GaAu2Mn [Fm-3m], on the lattice of MnCu2Ga | DFT-HSE06 (remark: without LO-TO splitting) | ω_max(Γ): 262 cm^-1